Calculated properties

Formula	Symmetry	Method	Result	lab value
Ti2CN	P4/mmm, tetragonal	r2SCAN	volume 9.8 Å³ per atom	-
BaZr(AsO4)2	C2/m, monoclinic	r2SCAN+rVV10	bulk modulus 53 GPa	-
(001) CaIrO3-type Fe2O3 surface	-	r2SCAN+U	surface energy 1.03 J/m²	Fe2O3 (haematite, R-3c): mean surface energy = 1.357 J/m² (surface free energy in vacuo)
Cd2Si2AsP3	C2, monoclinic	HSE06	theoretical band gap 1.88 eV	-